Calculated properties

HgZnSe$_{2}$ (mercury zinc selenide) (I$\bar{4}$2d, tetragonal) by GGA-PBEsol → bulk modulus 58 GPa
Mg$_{6}$SSe$_{5}$ (C2/m, monoclinic) by GAM → bulk modulus 55 GPa